The initial uptake of MoCl5 after the inhibitor bis(dimethylamino)dimethylsilane (100 Pa; a full layer wherever it stays) on a-Si3N4 with 4.3×10¹⁴ cm⁻² NH2 and 4.3×10¹⁴ cm⁻² NH versus a-SiO2 with 4.1×10¹⁴ cm⁻² OH (p_precursor = 10 Pa) was studied in transition-state theory on r2SCAN+rVV10 (no better than guessing on published processes) (remark: this method missed its lab check on sticking probabilities; first steps on ideal surfaces, not a film's selectivity; one patch of a glass that a learned potential made; the slab has a lower form; this approach missed its lab check on selectivity), where its log10 of the uptake rate ratio of Si3N4 to SiO2 at 250 °C equals 6.8.